Computed values

Crystal; Symmetry; Functional; Net magnetic moment [μB/atom]
orthorhombic Li2Be(CN2)2; Ccce; HSE; 0.0